antipolar Pbca Hf₀.₅Zr₀.₅O₂ (210) slab in vacuum (8 cation layers), indexed on a 10.0 × 5.2 × 5.1 Å cell, Hf and Zr in alternate planes, with 3 H2O taken up on each face per 73 Å² cell by r²SCAN+rVV10 (remark: not checked against measurements; sensitive to the arrangement of H) → effective coordination number (ECN) in cation layer 7, counting from the face with higher E_vac 6.8, effective coordination number (ECN) in cation layer 8, counting from the face with higher E_vac 5.9